Simulation summary

With r2SCAN+rVV10, we obtain for the band of the Si-O stretch of OH bonded to Si (mixed with the bend of OH bonded to Si; motion of the slab's own bonds; the lower in wavenumber of 2 such; 2 modes per cell) at the reacting site after the step O-Hf(C5H5)(OH)2* + H2O → O-Hf(OH)3* + CpH (earlier: HfCp(NMe2)3 binds at O-H and loses NMe2 as HNMe2, then H2O replaces the grafted group's NMe2 with OH, releasing HNMe2 (twice)) on SiO2(101) (α-cristobalite, 4.9 single silanols/nm²) (1.6 nm² surface cell) (remark: such values missed their lab check in r2SCAN+rVV10; the product may have lower forms) a harmonic wavenumber (intensity-weighted mean) of 912 cm-1 and a harmonic wavenumber with D in place of H of 899 cm-1.